Simulation summary

Formula  Space group  Method  Remark  Formation energy referenced to the Cm phases of Pt2Se3Te and Pt2S3Te [meV/atom]
Pt4Se5STe2  P1  HSE06+D3(BJ)  doubtful: it includes the strain energy of another functional's geometry  7.116